Computed values

Calculations on a neutral Ni vacancy defect (10-fold site) in LaNb₂Ni₉ (C2/m, #12) (36 atoms per supercell, pure elements as reference) with vdW-DF (remark: doubtful: it includes the strain energy of another functional's geometry) yield a defect formation energy of 1.3 eV. With HSE, we obtain for a neutral Cu vacancy in SrPd3CuB (P6/mmm) (36-atom cell, from the pure elements) (remark: doubtful: it includes the strain energy of another functional's geometry) a defect formation energy of 0.9 eV. Calculations on a neutral Ti-on-Ta antisite in TiTaCo3Cu (R3m) (24-atom cell, from the pure elements) with r²SCAN yield a defect formation energy of -0.2 eV. With AM05, we obtain for a neutral Mg antisite on the Ag site in BaMg₂Ag₄ (I4/mmm, #139) (28 atoms per supercell, pure elements as reference) (remark: doubtful: it includes the strain energy of another functional's geometry) a defect formation energy of 0.1 eV. With DFT-LDA, we obtain for a neutral Zr vacancy defect (12-fold site) in Sc₃ZrO (Cm, #8) (30 atoms per supercell, pure elements as reference) (remark: doubtful: it includes the strain energy of another functional's geometry) a defect formation energy of 2.2 eV. Calculations on a neutral In vacancy defect (site 1 of 2) in In₂GaAl₄P₇ (Cm, #8) (28 atoms per supercell, pure elements as reference) with GGA-PBEsol yield a defect formation energy of 4.2 eV. Calculations on a neutral Sc antisite on the Pt site (14-fold site) in Mg₂Sc₂Pt₃ (R-3m, #166) (49 atoms per supercell, pure elements as reference) with PET-OMat-S (machine-learned potential) yield a defect formation energy of 1.9 eV. Calculations on a neutral Zr vacancy defect (4-fold site) in Zr₆PtGe₂ (P31m, #157) (27 atoms per supercell, pure elements as reference) with r²SCAN yield a defect formation energy of 2.5 eV. Calculations on a neutral Al vacancy defect in Al₂BAs₃ (I-4m2, #119) (30 atoms per supercell, pure elements as reference) with optPBE-vdW (remark: doubtful: it includes the strain energy of another functional's geometry) yield a defect formation energy of 2.4 eV. Calculations on a neutral Rh antisite on the Au site (5-fold site) in Ca₂RhAu₃Ga₄ (P-4m2, #115) (30 atoms per supercell, pure elements as reference) with PET-OMat-S (machine-learned potential) yield a defect formation energy of -0.2 eV. With HSE, we obtain for neutral interstitial N in Zr₆RhAs₂ (P31m, #157) (27 atoms per supercell, pure elements as reference) (remark: doubtful: it includes the strain energy of another functional's geometry) a defect formation energy of -1.6 eV. Calculations on a neutral O vacancy defect (site 2 of 2) in Sr₂AlNbO₆ (I4/m, #87) (40 atoms per supercell, pure elements as reference) with rMS-RPBEl (remark: doubtful: it includes the strain energy of another functional's geometry) yield a defect formation energy of 6.1 eV. With r²SCAN, we obtain for a neutral Ge vacancy defect (site 2 of 2) in Co₂GeSi (R3, #146) (32 atoms per supercell, pure elements as reference) (remark: doubtful: the cells may be in different spin or electronic states, so their differences needn't come from the stated change) a defect formation energy of 0.7 eV. Calculations on a neutral Fe antisite on the Cr site in Ta₂CrFe₃ (R-3m, #166) (24 atoms per supercell, pure elements as reference) with r²SCAN yield a defect formation energy of -0.7 eV. With BEEF-vdW, we obtain for a neutral Rh vacancy in RhPt2B (Pmmn) (32-atom cell, from the pure elements) (remark: doubtful: it includes the strain energy of another functional's geometry) a defect formation energy of 0.9 eV. Calculations on a neutral As vacancy (next to 3 Al and 1 In) in InGaAlAs3 (P3m1) (24-atom cell, from the pure elements) with optPBE-vdW yield a defect formation energy of 3.1 eV. Calculations on a neutral Ga vacancy (next to 6 Ga, 3 Nb and 3 Zr) in Zr3NbGa2C2 (P3m1) (32-atom cell, from the pure elements) with BLYP (remark: doubtful: it includes the strain energy of another functional's geometry) yield a defect formation energy of 2.1 eV. Calculations on a neutral B interstitial in TaWRu6 (P4/mmm) (32-atom cell, from the pure elements) with DFT-LDA (remark: doubtful: it includes the strain energy of another functional's geometry) yield a defect formation energy of -1.6 eV. Calculations on a neutral Sr vacancy (11-fold site) in Sr6SiSn2 (P31m) (27-atom cell, from the pure elements) with GGA-PBEsol (remark: doubtful: a label or description may not fit the structure that was computed) yield a defect formation energy of 1.7 eV. Calculations on a neutral Zr vacancy in HfZrAu2Ge4 (P4mm) (32-atom cell, from the pure elements) with HSE (remark: doubtful: it includes the strain energy of another functional's geometry) yield a defect formation energy of 3.7 eV. Calculations on a neutral Mg vacancy defect (site 1 of 3) in CaMg₅Se₆ (C2/m, #12) (36 atoms per supercell, pure elements as reference) with PET-OMAD-S (machine-learned potential) yield a defect formation energy of 3.9 eV. Calculations on a neutral Au vacancy defect (12-fold site) in CaAu₁₀Cu₂ (P-1, #2) (26 atoms per supercell, pure elements as reference) with r²SCAN+D4 yield a defect formation energy of 0.9 eV. Calculations on a neutral Sn antisite on the Hf site in Hf₂Fe₃Sn (P6₃/mmc, #194) (36 atoms per supercell, pure elements as reference) with r²SCAN+rVV10 yield a defect formation energy of 1.1 eV. With SevenNet-0 (machine-learned potential), we obtain for a neutral O vacancy (site 5 of 5) in Sc2HfSiO7 (Cm) (44-atom cell, from the pure elements) a defect formation energy of 7.0 eV. With PET-OMat-S (machine-learned potential), we obtain for a neutral W vacancy defect in W₂MoVTe₈ (Imm2, #44) (24 atoms per supercell, pure elements as reference) (remark: doubtful: it includes the strain energy of another functional's geometry) a defect formation energy of 2.2 eV. With r²SCAN, we obtain for a neutral Sn vacancy defect (next to 1 Se and 5 Te) in Sn₂Ge₄SeTe₅ (P1, #1) (24 atoms per supercell, pure elements as reference) (remark: doubtful: it includes the strain energy of another functional's geometry) a defect formation energy of 0.2 eV. Calculations on a neutral W vacancy (3-fold site) in TaNbW2C3 (R3m) (28-atom cell, from the pure elements) with GGA-PBEsol yield a defect formation energy of 2.4 eV. With r²SCAN, we obtain for a neutral Y vacancy defect (site 1 of 3) in Y₅Zr₃N₈ (R-3m, #166) (32 atoms per supercell, pure elements as reference) a defect formation energy of 5.0 eV. Calculations on a neutral S antisite on the W site (site 1 of 2) in NbW₂MoS₈ (Pmm2, #25) (24 atoms per supercell, pure elements as reference) with r²SCAN+rVV10 (remark: doubtful: it includes the strain energy of another functional's geometry) yield a defect formation energy of 5.8 eV. With rVV10, we obtain for a neutral Se vacancy defect (site 3 of 5) in Ga₄Al₄Te₃Se₅ (P3m1, #156) (48 atoms per supercell, pure elements as reference) a defect formation energy of 3.6 eV. With SCAN+rVV10, we obtain for a neutral Ta antisite on the Nb site in TaNb₂Rh₃ (P4/mmm, #123) (24 atoms per supercell, pure elements as reference) (remark: doubtful: it includes the strain energy of another functional's geometry) a defect formation energy of -0.1 eV. Calculations on neutral interstitial O in KPO₂F₂ (Pnma, #62) (24 atoms per supercell, pure elements as reference) with DFT-LDA (remark: doubtful: it includes the strain energy of another functional's geometry) yield a defect formation energy of 1.3 eV.